Relaxed structures from a DFT study of the reaction Ge-H* + GaMe3 → Ge-GaMe2* + CH4 (ligand exchange on a hydrogen-ended surface) on Ge(100)-(2×1), with one H on each dimer atom

They can include metastable forms and reference structures, such as a clean host or a free molecule. Learned potentials proposed many of the starting structures, and made any amorphous part.

A slab (C3GaGe56H33), relaxed in r2SCAN+rVV10 with the first 32 atoms held:
93
Lattice="11.3135 0 0 0 11.3135 0 0 0 27.5" pbc="T T F"
H 3.677 0.849 6.007
H 9.331 0.846 6
H 4.808 1.98 6.007
H 10.467 1.982 6
H 0.846 3.674 6
H 6.505 3.677 6.007
H 1.982 4.811 6
H 7.637 4.808 6.007
H 3.674 6.503 6
H 9.334 6.505 6.007
H 4.811 7.639 6
H 10.465 7.637 6.007
H 0.849 9.334 6.007
H 6.503 9.331 6
H 1.98 10.465 6.007
H 7.639 10.467 6
Ge 2.828 0 6.937
Ge 8.485 0 6.937
Ge 0 2.828 6.937
Ge 5.657 2.828 6.937
Ge 2.828 5.657 6.937
Ge 8.485 5.657 6.937
Ge 0 8.485 6.937
Ge 5.657 8.485 6.937
Ge 1.414 1.414 8.352
Ge 7.071 1.414 8.352
Ge 4.243 4.243 8.352
Ge 9.899 4.243 8.352
Ge 1.414 7.071 8.352
Ge 7.071 7.071 8.352
Ge 4.243 9.899 8.352
Ge 9.899 9.899 8.352
Ge 11.29 0.021 9.757
Ge 2.807 2.85 9.757
Ge 8.507 2.806 9.757
Ge 0.022 5.635 9.759
Ge 5.635 5.68 9.757
Ge 2.851 8.464 9.757
Ge 8.463 8.507 9.759
Ge 5.68 11.29 9.759
Ge 4.243 1.413 11.082
Ge 7.07 4.243 11.082
Ge 9.898 7.072 11.087
Ge 1.414 9.9 11.082
Ge 9.895 1.41 11.252
Ge 1.415 4.242 11.252
Ge 4.247 7.075 11.252
Ge 7.072 9.898 11.257
Ge 5.658 2.827 12.442
Ge 8.483 5.657 12.447
Ge 0.001 8.488 12.447
Ge 2.829 11.312 12.443
Ge 8.48 0.001 12.721
Ge 11.312 2.822 12.705
Ge 2.835 5.659 12.705
Ge 5.656 8.491 12.721
Ge 1.493 1.33 13.993
Ge 6.981 1.498 14.01
Ge 4.327 4.164 13.993
Ge 9.815 4.312 13.993
Ge 7.14 6.979 14.012
Ge 1.346 7.156 13.993
Ge 9.991 9.83 14.012
Ge 4.159 9.989 14.01
Ge 3.346 2.31 15.247
Ge 10.812 6.159 15.243
Ge 9.05 7.92 15.217
Ge 5.106 0.551 15.264
Ge 7.958 3.353 15.265
Ge 6.189 5.11 15.268
Ge 2.304 9.012 15.266
Ge 0.547 10.782 15.269
H 5.733 8.778 16.393
H 8.184 11.24 16.394
H 5.456 0.201 16.715
H 2.965 2.691 16.687
H 8.344 2.983 16.705
H 5.805 5.469 16.711
H 11.166 5.805 16.696
H 8.739 8.231 16.715
H 2.674 8.627 16.706
H 0.188 11.166 16.711
C 5.872 8.681 17.474
C 8.288 11.098 17.473
H 5.713 7.637 17.749
H 9.334 11.254 17.742
H 5.087 9.276 17.949
H 7.698 0.57 17.955
Ga 7.642 9.328 18.054
H 8.379 7.337 19.526
C 8.561 8.413 19.533
H 9.638 8.588 19.515
H 8.181 8.804 20.481

A slab (C3GaGe56H33), relaxed in r2SCAN+rVV10 with the first 32 atoms held:
93
Lattice="11.3135 0 0 0 11.3135 0 0 0 27.5" pbc="T T F"
H 3.677 0.849 6.007
H 9.331 0.846 6
H 4.808 1.98 6.007
H 10.467 1.982 6
H 0.846 3.674 6
H 6.505 3.677 6.007
H 1.982 4.811 6
H 7.637 4.808 6.007
H 3.674 6.503 6
H 9.334 6.505 6.007
H 4.811 7.639 6
H 10.465 7.637 6.007
H 0.849 9.334 6.007
H 6.503 9.331 6
H 1.98 10.465 6.007
H 7.639 10.467 6
Ge 2.828 0 6.937
Ge 8.485 0 6.937
Ge 0 2.828 6.937
Ge 5.657 2.828 6.937
Ge 2.828 5.657 6.937
Ge 8.485 5.657 6.937
Ge 0 8.485 6.937
Ge 5.657 8.485 6.937
Ge 1.414 1.414 8.352
Ge 7.071 1.414 8.352
Ge 4.243 4.243 8.352
Ge 9.899 4.243 8.352
Ge 1.414 7.071 8.352
Ge 7.071 7.071 8.352
Ge 4.243 9.899 8.352
Ge 9.899 9.899 8.352
Ge 11.29 0.022 9.757
Ge 2.807 2.85 9.757
Ge 8.506 2.806 9.757
Ge 0.022 5.635 9.759
Ge 5.635 5.68 9.757
Ge 2.851 8.464 9.757
Ge 8.463 8.507 9.758
Ge 5.68 11.29 9.759
Ge 4.244 1.414 11.082
Ge 7.07 4.243 11.082
Ge 9.898 7.072 11.086
Ge 1.414 9.9 11.081
Ge 9.895 1.411 11.252
Ge 1.415 4.242 11.252
Ge 4.247 7.075 11.252
Ge 7.072 9.898 11.257
Ge 5.658 2.828 12.443
Ge 8.483 5.656 12.447
Ge 0.001 8.487 12.446
Ge 2.829 11.312 12.442
Ge 8.48 0.001 12.719
Ge 11.312 2.823 12.706
Ge 2.835 5.659 12.705
Ge 5.655 8.49 12.721
Ge 1.494 1.33 13.992
Ge 6.982 1.498 14.008
Ge 4.326 4.164 13.994
Ge 9.815 4.312 13.994
Ge 7.14 6.978 14.011
Ge 1.344 7.156 13.993
Ge 9.991 9.83 14.009
Ge 4.158 9.989 14.009
Ge 3.347 2.309 15.247
Ge 10.81 6.161 15.245
Ge 9.048 7.923 15.215
Ge 5.108 0.55 15.262
Ge 7.959 3.353 15.267
Ge 6.189 5.11 15.269
Ge 2.302 9.012 15.265
Ge 0.546 10.782 15.267
H 5.73 8.763 16.392
H 8.203 11.224 16.438
H 5.459 0.199 16.712
H 2.967 2.688 16.689
H 8.343 2.984 16.707
H 5.806 5.472 16.712
H 11.163 5.809 16.699
H 8.736 8.241 16.712
H 2.672 8.626 16.704
H 0.185 11.168 16.709
C 5.849 8.681 17.476
C 8.283 11.078 17.52
H 5.666 7.645 17.766
H 9.323 11.232 17.811
H 5.067 9.299 17.928
H 7.683 0.549 17.991
Ga 7.622 9.304 18.074
H 8.434 7.255 19.403
C 8.515 8.335 19.534
H 9.569 8.599 19.628
H 8.023 8.584 20.479

A slab (C3GaGe56H33), relaxed in r2SCAN+rVV10 with the first 32 atoms held:
93
Lattice="11.3135 0 0 0 11.3135 0 0 0 27.5" pbc="T T F"
H 3.677 0.849 6.007
H 9.331 0.846 6
H 4.808 1.98 6.007
H 10.467 1.982 6
H 0.846 3.674 6
H 6.505 3.677 6.007
H 1.982 4.811 6
H 7.637 4.808 6.007
H 3.674 6.503 6
H 9.334 6.505 6.007
H 4.811 7.639 6
H 10.465 7.637 6.007
H 0.849 9.334 6.007
H 6.503 9.331 6
H 1.98 10.465 6.007
H 7.639 10.467 6
Ge 2.828 0 6.937
Ge 8.485 0 6.937
Ge 0 2.828 6.937
Ge 5.657 2.828 6.937
Ge 2.828 5.657 6.937
Ge 8.485 5.657 6.937
Ge 0 8.485 6.937
Ge 5.657 8.485 6.937
Ge 1.414 1.414 8.352
Ge 7.071 1.414 8.352
Ge 4.243 4.243 8.352
Ge 9.899 4.243 8.352
Ge 1.414 7.071 8.352
Ge 7.071 7.071 8.352
Ge 4.243 9.899 8.352
Ge 9.899 9.899 8.352
Ge 11.291 0.022 9.758
Ge 8.508 2.806 9.757
Ge 2.806 2.851 9.759
Ge 0.022 5.635 9.759
Ge 5.634 5.679 9.758
Ge 2.851 8.463 9.757
Ge 8.463 8.507 9.759
Ge 5.679 11.291 9.757
Ge 4.244 1.413 11.083
Ge 7.069 4.24 11.081
Ge 9.899 7.071 11.087
Ge 1.417 9.901 11.082
Ge 9.899 1.415 11.253
Ge 1.413 4.244 11.255
Ge 4.241 7.071 11.254
Ge 7.07 9.9 11.256
Ge 2.831 -0.001 12.445
Ge 5.657 2.825 12.445
Ge 8.483 5.652 12.444
Ge 0.005 8.486 12.444
Ge 8.481 0.005 12.715
Ge 0 2.827 12.714
Ge 2.829 5.657 12.715
Ge 5.651 8.489 12.715
Ge 1.5 1.331 13.999
Ge 6.986 1.499 14.01
Ge 4.325 4.157 13.999
Ge 9.811 4.319 14.005
Ge 7.139 6.978 13.997
Ge 1.337 7.159 14.007
Ge 9.992 9.831 13.997
Ge 4.156 9.984 14.01
Ge 9.031 7.939 15.215
Ge 5.126 0.531 15.27
Ge 3.36 2.296 15.262
Ge 7.95 3.36 15.276
Ge 6.18 5.12 15.268
Ge 10.796 6.173 15.259
Ge 2.296 9.02 15.277
Ge 0.535 10.79 15.269
H 8.597 8.374 16.647
H 5.503 0.153 16.712
H 2.977 2.679 16.701
H 8.33 2.978 16.715
H 5.773 5.507 16.698
H 11.171 5.794 16.699
H 2.679 8.642 16.717
H 0.149 11.198 16.698
H 0.17 7.894 18.013
H 9.085 5.506 18.074
H 7.41 5.99 18.403
H 11.044 9.565 18.413
Ga 8.973 8.034 18.648
H 6.639 9.143 18.597
H 7.905 10.386 18.566
C 8.45 6.135 18.701
C 10.882 8.519 18.676
C 7.617 9.423 18.992
H 8.551 5.768 19.727
H 11.27 8.371 19.689
H 7.509 9.561 20.072

A slab (C3GaGe56H33), relaxed in r2SCAN+rVV10 with the first 32 atoms held:
93
Lattice="11.3135 0 0 0 11.3135 0 0 0 27.5" pbc="T T F"
H 3.677 0.848 6.007
H 9.331 0.846 6
H 4.808 1.98 6.007
H 10.467 1.982 6
H 0.846 3.674 6
H 6.505 3.677 6.007
H 1.982 4.811 6
H 7.637 4.808 6.007
H 3.674 6.503 6
H 9.334 6.505 6.007
H 4.811 7.639 6
H 10.465 7.637 6.007
H 0.848 9.334 6.007
H 6.503 9.331 6
H 1.98 10.465 6.007
H 7.639 10.467 6
Ge 2.828 0 6.937
Ge 8.485 0 6.937
Ge 0 2.828 6.937
Ge 5.657 2.828 6.937
Ge 2.828 5.657 6.937
Ge 8.485 5.657 6.937
Ge 0 8.485 6.937
Ge 5.657 8.485 6.937
Ge 1.414 1.414 8.352
Ge 7.071 1.414 8.352
Ge 4.243 4.243 8.352
Ge 9.899 4.243 8.352
Ge 1.414 7.071 8.352
Ge 7.071 7.071 8.352
Ge 4.243 9.899 8.352
Ge 9.899 9.899 8.352
Ge 11.29 0.021 9.756
Ge 8.507 2.806 9.757
Ge 2.807 2.85 9.757
Ge 0.022 5.635 9.759
Ge 5.635 5.681 9.757
Ge 2.851 8.463 9.757
Ge 8.463 8.507 9.759
Ge 5.68 11.29 9.759
Ge 4.243 1.413 11.082
Ge 7.07 4.243 11.081
Ge 9.898 7.072 11.085
Ge 1.414 9.9 11.08
Ge 9.895 1.41 11.252
Ge 1.415 4.242 11.252
Ge 4.247 7.075 11.252
Ge 7.072 9.898 11.257
Ge 5.658 2.828 12.441
Ge 8.483 5.656 12.445
Ge 0.001 8.488 12.445
Ge 2.829 11.312 12.441
Ge 8.479 0.002 12.72
Ge 11.311 2.822 12.704
Ge 2.835 5.659 12.704
Ge 5.655 8.491 12.721
Ge 1.493 1.33 13.992
Ge 6.981 1.499 14.009
Ge 4.326 4.164 13.992
Ge 9.814 4.312 13.992
Ge 7.141 6.978 14.009
Ge 1.345 7.156 13.992
Ge 9.992 9.83 14.009
Ge 4.158 9.989 14.009
Ge 3.347 2.31 15.246
Ge 10.811 6.159 15.242
Ge 9.049 7.921 15.214
Ge 5.106 0.55 15.261
Ge 7.958 3.354 15.265
Ge 6.188 5.111 15.267
Ge 2.303 9.012 15.265
Ge 0.546 10.782 15.267
H 5.744 8.748 16.39
H 8.203 11.226 16.391
H 5.456 0.201 16.711
H 2.967 2.689 16.687
H 8.344 2.985 16.705
H 5.804 5.473 16.709
H 11.164 5.806 16.696
H 8.736 8.235 16.71
H 2.671 8.627 16.706
H 0.186 11.166 16.71
C 5.864 8.685 17.475
C 8.281 11.099 17.475
H 5.688 7.652 17.781
H 9.319 11.267 17.766
H 7.673 0.572 17.931
H 5.079 9.305 17.917
Ga 7.635 9.329 18.057
H 8.41 7.321 19.48
C 8.557 8.401 19.526
H 9.628 8.61 19.534
H 8.146 8.747 20.479

A slab (C2GaGe56H29), relaxed in r2SCAN+rVV10 with the first 32 atoms held:
88
Lattice="11.3135 0 0 0 11.3135 0 0 0 27.5" pbc="T T F"
H 3.677 0.849 6.007
H 9.331 0.846 6
H 4.808 1.98 6.007
H 10.467 1.982 6
H 0.846 3.674 6
H 6.505 3.677 6.007
H 1.982 4.811 6
H 7.637 4.808 6.007
H 3.674 6.503 6
H 9.334 6.505 6.007
H 4.811 7.639 6
H 10.465 7.637 6.007
H 0.849 9.334 6.007
H 6.503 9.331 6
H 1.98 10.465 6.007
H 7.639 10.467 6
Ge 2.828 0 6.937
Ge 8.485 0 6.937
Ge 0 2.828 6.937
Ge 5.657 2.828 6.937
Ge 2.828 5.657 6.937
Ge 8.485 5.657 6.937
Ge 0 8.485 6.937
Ge 5.657 8.485 6.937
Ge 1.414 1.414 8.352
Ge 7.071 1.414 8.352
Ge 4.243 4.243 8.352
Ge 9.899 4.243 8.352
Ge 1.414 7.071 8.352
Ge 7.071 7.071 8.352
Ge 4.243 9.899 8.352
Ge 9.899 9.899 8.352
Ge 11.292 0.024 9.761
Ge 8.508 2.806 9.757
Ge 2.806 2.851 9.759
Ge 0.022 5.635 9.755
Ge 5.633 5.678 9.761
Ge 2.851 8.462 9.757
Ge 8.463 8.508 9.757
Ge 5.68 11.29 9.755
Ge 4.244 1.412 11.081
Ge 7.071 4.24 11.083
Ge 9.901 7.07 11.079
Ge 1.417 9.899 11.082
Ge 9.9 1.421 11.258
Ge 1.412 4.245 11.253
Ge 4.236 7.07 11.258
Ge 7.07 9.901 11.252
Ge 2.832 0 12.444
Ge 5.657 2.825 12.444
Ge 8.487 5.657 12.439
Ge 0.001 8.483 12.439
Ge 0.001 2.84 12.722
Ge 2.816 5.656 12.722
Ge 5.66 8.479 12.71
Ge 8.492 11.31 12.71
Ge 1.498 1.331 14
Ge 6.995 1.494 14
Ge 4.325 4.159 14
Ge 9.812 4.344 14.015
Ge 7.179 7.003 13.992
Ge 1.313 7.158 14.015
Ge 9.968 9.791 13.991
Ge 4.163 9.975 13.999
Ge 6.19 5.138 15.242
Ge 0.519 10.779 15.242
Ge 5.13 0.526 15.257
Ge 3.362 2.294 15.262
Ge 7.947 3.366 15.257
Ge 10.744 6.227 15.293
Ge 2.292 9.023 15.257
Ge 8.963 8.009 15.357
H 5.513 0.141 16.702
H 2.991 2.666 16.709
H 8.319 2.991 16.704
H 5.805 5.489 16.689
H 11.146 5.825 16.725
H 2.668 8.652 16.704
H 0.168 11.163 16.689
H 8.743 0.171 16.97
H 5.498 8.199 17.056
Ga 7.862 9.112 17.244
C 8.579 10.835 17.834
C 6.181 8.353 17.896
H 9.546 10.703 18.324
H 6.346 7.378 18.357
H 7.893 0.016 18.522
H 5.704 9.017 18.618

A slab (C2GaGe56H29), relaxed in r2SCAN+rVV10 with the first 32 atoms held:
88
Lattice="11.3135 0 0 0 11.3135 0 0 0 27.5" pbc="T T F"
H 3.677 0.849 6.007
H 9.331 0.846 6
H 4.808 1.98 6.007
H 10.467 1.982 6
H 0.846 3.674 6
H 6.505 3.677 6.007
H 1.982 4.811 6
H 7.637 4.808 6.007
H 3.674 6.503 6
H 9.334 6.505 6.007
H 4.811 7.639 6
H 10.465 7.637 6.007
H 0.849 9.334 6.007
H 6.503 9.331 6
H 1.98 10.465 6.007
H 7.639 10.467 6
Ge 2.828 0 6.937
Ge 8.485 0 6.937
Ge 0 2.828 6.937
Ge 5.657 2.828 6.937
Ge 2.828 5.657 6.937
Ge 8.485 5.657 6.937
Ge 0 8.485 6.937
Ge 5.657 8.485 6.937
Ge 1.414 1.414 8.352
Ge 7.071 1.414 8.352
Ge 4.243 4.243 8.352
Ge 9.899 4.243 8.352
Ge 1.414 7.071 8.352
Ge 7.071 7.071 8.352
Ge 4.243 9.899 8.352
Ge 9.899 9.899 8.352
Ge 11.292 0.022 9.759
Ge 8.508 2.804 9.757
Ge 2.806 2.851 9.759
Ge 0.022 5.636 9.757
Ge 5.634 5.679 9.759
Ge 2.851 8.463 9.758
Ge 8.462 8.508 9.758
Ge 5.679 11.292 9.757
Ge 4.242 1.413 11.084
Ge 7.072 4.24 11.081
Ge 9.9 7.071 11.082
Ge 1.416 9.9 11.085
Ge 9.9 1.414 11.257
Ge 1.413 4.245 11.254
Ge 4.241 7.072 11.255
Ge 7.068 9.901 11.254
Ge 2.829 0 12.449
Ge 5.655 2.83 12.443
Ge 8.485 5.655 12.439
Ge 0.001 8.483 12.444
Ge 11.312 2.833 12.716
Ge 2.824 5.659 12.715
Ge 5.658 8.484 12.715
Ge 8.486 11.309 12.715
Ge 1.493 1.331 14.004
Ge 6.99 1.5 14
Ge 4.324 4.163 14.001
Ge 9.817 4.336 14.006
Ge 7.174 7.001 13.992
Ge 1.327 7.157 14.008
Ge 9.97 9.795 14.003
Ge 4.162 9.982 14.009
Ge 6.191 5.14 15.246
Ge 5.125 0.539 15.26
Ge 3.356 2.301 15.26
Ge 7.951 3.368 15.255
Ge 10.764 6.213 15.266
Ge 8.979 7.976 15.337
Ge 2.292 9.021 15.265
Ge 0.519 10.78 15.256
H 5.505 0.176 16.708
H 2.983 2.676 16.705
H 8.326 2.988 16.7
H 5.815 5.508 16.694
H 11.162 5.811 16.701
H 2.67 8.643 16.709
H 0.149 11.16 16.702
H 5.743 8.725 16.946
Ga 8.243 8.699 17.537
C 6.315 8.632 17.871
H 6.078 7.658 18.307
H 5.996 9.404 18.573
H 10.535 8.843 18.687
H 9.701 10.395 18.712
C 9.565 9.317 18.839
H 9.229 9.14 19.861

A slab (C2GaGe56H29), relaxed in r2SCAN+rVV10 with the first 32 atoms held:
88
Lattice="11.3135 0 0 0 11.3135 0 0 0 27.5" pbc="T T F"
H 3.677 0.849 6.007
H 9.331 0.846 6
H 4.808 1.98 6.007
H 10.467 1.982 6
H 0.846 3.674 6
H 6.505 3.677 6.007
H 1.982 4.811 6
H 7.637 4.808 6.007
H 3.674 6.503 6
H 9.334 6.505 6.007
H 4.811 7.639 6
H 10.465 7.637 6.007
H 0.849 9.334 6.007
H 6.503 9.331 6
H 1.98 10.465 6.007
H 7.639 10.467 6
Ge 2.828 0 6.937
Ge 8.485 0 6.937
Ge 0 2.828 6.937
Ge 5.657 2.828 6.937
Ge 2.828 5.657 6.937
Ge 8.485 5.657 6.937
Ge 0 8.485 6.937
Ge 5.657 8.485 6.937
Ge 1.414 1.414 8.352
Ge 7.071 1.414 8.352
Ge 4.243 4.243 8.352
Ge 9.899 4.243 8.352
Ge 1.414 7.071 8.352
Ge 7.071 7.071 8.352
Ge 4.243 9.899 8.352
Ge 9.899 9.899 8.352
Ge 11.291 0.023 9.758
Ge 8.507 2.806 9.757
Ge 2.806 2.851 9.758
Ge 0.021 5.635 9.756
Ge 5.634 5.678 9.759
Ge 2.853 8.462 9.757
Ge 8.462 8.508 9.758
Ge 5.678 11.292 9.757
Ge 4.243 1.415 11.083
Ge 7.071 4.241 11.085
Ge 9.9 7.07 11.081
Ge 1.416 9.899 11.079
Ge 9.898 1.416 11.254
Ge 1.412 4.244 11.253
Ge 4.242 7.071 11.257
Ge 7.069 9.902 11.253
Ge 2.826 0.002 12.442
Ge 5.657 2.827 12.448
Ge 8.488 5.656 12.443
Ge 0.002 8.484 12.438
Ge 11.311 2.833 12.714
Ge 2.822 5.658 12.716
Ge 5.661 8.483 12.715
Ge 8.488 11.312 12.713
Ge 1.493 1.332 14.001
Ge 6.991 1.495 14.007
Ge 4.324 4.163 14.002
Ge 9.813 4.331 14.008
Ge 7.176 7.001 14.001
Ge 1.32 7.154 14.006
Ge 9.969 9.794 13.989
Ge 4.157 9.979 13.997
Ge 0.515 10.779 15.244
Ge 5.119 0.531 15.257
Ge 3.356 2.299 15.26
Ge 7.949 3.365 15.265
Ge 6.189 5.137 15.252
Ge 10.758 6.206 15.27
Ge 8.993 7.992 15.338
Ge 2.289 9.021 15.255
H 5.485 0.147 16.703
H 2.982 2.672 16.706
H 8.325 2.991 16.711
H 5.806 5.506 16.697
H 11.158 5.808 16.704
H 2.668 8.648 16.701
H 0.15 11.154 16.693
H 8.382 11.286 16.918
Ga 8.229 8.783 17.507
C 8.374 10.707 17.843
H 9.321 10.896 18.36
H 7.564 11.061 18.484
H 6.365 7.515 18.634
H 7.813 6.509 18.652
C 7.449 7.527 18.788
H 7.636 7.85 19.813

A slab (C2GaGe56H29), relaxed in r2SCAN+rVV10 with the first 32 atoms held:
88
Lattice="11.3135 0 0 0 11.3135 0 0 0 27.5" pbc="T T F"
H 3.677 0.848 6.007
H 9.331 0.846 6
H 4.808 1.98 6.007
H 10.467 1.982 6
H 0.846 3.674 6
H 6.505 3.677 6.007
H 1.982 4.811 6
H 7.637 4.808 6.007
H 3.674 6.503 6
H 9.334 6.505 6.007
H 4.811 7.639 6
H 10.465 7.637 6.007
H 0.848 9.334 6.007
H 6.503 9.331 6
H 1.98 10.465 6.007
H 7.639 10.467 6
Ge 2.828 0 6.937
Ge 8.485 0 6.937
Ge 0 2.828 6.937
Ge 5.657 2.828 6.937
Ge 2.828 5.657 6.937
Ge 8.485 5.657 6.937
Ge 0 8.485 6.937
Ge 5.657 8.485 6.937
Ge 1.414 1.414 8.352
Ge 7.071 1.414 8.352
Ge 4.243 4.243 8.352
Ge 9.899 4.243 8.352
Ge 1.414 7.071 8.352
Ge 7.071 7.071 8.352
Ge 4.243 9.899 8.352
Ge 9.899 9.899 8.352
Ge 11.292 0.023 9.76
Ge 8.508 2.804 9.757
Ge 2.806 2.851 9.758
Ge 0.022 5.635 9.756
Ge 5.634 5.679 9.759
Ge 2.851 8.463 9.758
Ge 8.462 8.508 9.759
Ge 5.679 11.292 9.757
Ge 4.242 1.414 11.083
Ge 7.072 4.24 11.08
Ge 9.9 7.071 11.081
Ge 1.416 9.9 11.085
Ge 9.899 1.415 11.257
Ge 1.413 4.244 11.253
Ge 4.241 7.073 11.255
Ge 7.069 9.901 11.254
Ge 2.83 0 12.447
Ge 5.655 2.83 12.442
Ge 8.486 5.655 12.438
Ge 0.001 8.483 12.444
Ge -0.001 2.834 12.716
Ge 2.824 5.659 12.714
Ge 5.659 8.483 12.714
Ge 8.487 11.31 12.715
Ge 1.494 1.332 14.001
Ge 6.991 1.5 13.998
Ge 4.325 4.164 14.001
Ge 9.817 4.337 14.006
Ge 7.176 7.002 13.989
Ge 1.327 7.158 14.007
Ge 9.969 9.795 14.003
Ge 4.162 9.981 14.007
Ge 6.191 5.142 15.244
Ge 5.125 0.539 15.257
Ge 3.357 2.301 15.258
Ge 7.949 3.369 15.255
Ge 10.764 6.213 15.269
Ge 8.978 7.976 15.338
Ge 2.293 9.022 15.263
Ge 0.52 10.781 15.253
H 5.507 0.174 16.704
H 2.983 2.675 16.704
H 8.324 2.99 16.7
H 5.816 5.51 16.693
H 11.163 5.811 16.703
H 2.669 8.646 16.709
H 0.154 11.167 16.698
H 5.706 8.648 16.933
Ga 8.21 8.748 17.513
C 6.286 8.627 17.857
H 6.082 7.673 18.353
H 5.947 9.429 18.515
H 9.617 10.567 18.545
H 10.475 9.037 18.696
C 9.494 9.505 18.779
H 9.137 9.426 19.807

A slab (C2GaGe56H29), relaxed in r2SCAN+rVV10 with the first 32 atoms held:
88
Lattice="11.3135 0 0 0 11.3135 0 0 0 27.5" pbc="T T F"
H 3.677 0.848 6.007
H 9.331 0.846 6
H 4.808 1.98 6.007
H 10.467 1.982 6
H 0.846 3.674 6
H 6.505 3.677 6.007
H 1.982 4.811 6
H 7.637 4.808 6.007
H 3.674 6.503 6
H 9.334 6.505 6.007
H 4.811 7.639 6
H 10.465 7.637 6.007
H 0.848 9.334 6.007
H 6.503 9.331 6
H 1.98 10.465 6.007
H 7.639 10.467 6
Ge 2.828 0 6.937
Ge 8.485 0 6.937
Ge 0 2.828 6.937
Ge 5.657 2.828 6.937
Ge 2.828 5.657 6.937
Ge 8.485 5.657 6.937
Ge 0 8.485 6.937
Ge 5.657 8.485 6.937
Ge 1.414 1.414 8.352
Ge 7.071 1.414 8.352
Ge 4.243 4.243 8.352
Ge 9.899 4.243 8.352
Ge 1.414 7.071 8.352
Ge 7.071 7.071 8.352
Ge 4.243 9.899 8.352
Ge 9.899 9.899 8.352
Ge 11.292 0.024 9.761
Ge 8.508 2.806 9.757
Ge 2.806 2.851 9.759
Ge 0.022 5.635 9.755
Ge 5.633 5.679 9.761
Ge 2.851 8.463 9.757
Ge 8.462 8.508 9.758
Ge 5.68 11.29 9.756
Ge 4.244 1.412 11.08
Ge 7.072 4.24 11.083
Ge 9.901 7.07 11.08
Ge 1.417 9.899 11.083
Ge 9.9 1.42 11.258
Ge 1.412 4.245 11.253
Ge 4.236 7.07 11.258
Ge 7.07 9.901 11.253
Ge 2.832 0 12.443
Ge 5.656 2.825 12.443
Ge 8.487 5.657 12.44
Ge 0 8.484 12.44
Ge 0.001 2.841 12.721
Ge 2.816 5.656 12.722
Ge 5.66 8.479 12.711
Ge 8.491 11.31 12.711
Ge 1.498 1.332 13.999
Ge 6.995 1.495 14
Ge 4.325 4.158 13.999
Ge 9.813 4.345 14.015
Ge 7.178 7.003 13.993
Ge 1.313 7.159 14.015
Ge 9.967 9.792 13.993
Ge 4.162 9.976 14
Ge 6.189 5.138 15.242
Ge 0.519 10.781 15.242
Ge 5.13 0.527 15.257
Ge 3.362 2.294 15.262
Ge 7.947 3.366 15.257
Ge 10.745 6.227 15.292
Ge 2.291 9.024 15.258
Ge 8.962 8.008 15.358
H 5.515 0.143 16.702
H 2.99 2.665 16.708
H 8.319 2.991 16.703
H 5.803 5.486 16.689
H 11.147 5.825 16.725
H 2.668 8.653 16.705
H 0.17 11.169 16.689
H 8.695 0.172 17.063
H 5.488 8.266 17.057
Ga 7.882 9.087 17.269
C 6.183 8.348 17.897
C 8.624 10.785 17.9
H 6.318 7.343 18.3
H 9.634 10.652 18.291
H 5.736 8.987 18.66
H 7.993 11.226 18.673
